Simulation summary

CuClF [Pmmn] by r2SCAN+U+rVV10 → average Cu Bader charge 1.21 e, average Cl Bader charge -0.46 e, average F Bader charge -0.75 e
Ta₃CS₃ [P2₁/m] by r²SCAN → unscreened Drude plasma frequency ħω_p 2.97 eV, minimum unscreened ħω_p over polarizations 1.17 eV, lowest plasmon energy 22.47 eV, solar absorptance of an opaque sample 52 %, light transmittance τ_v of a 10 nm layer 25 %, width of the photon-energy range with hyperbolic dispersion 0.64 eV
ZnAgCsCl₅ [C2/c] by HSE → theoretical band gap 1.36 eV
Zn₄LaSr₃ [P4/mmm] by r²SCAN → DOS at the Fermi level 0.62 per eV per atom